[r²SCAN] Co₃IrNi₂ (space group P2/m, no. 10): mean distance from the Ir site to its 12 nearest neighbours = 2.554 Å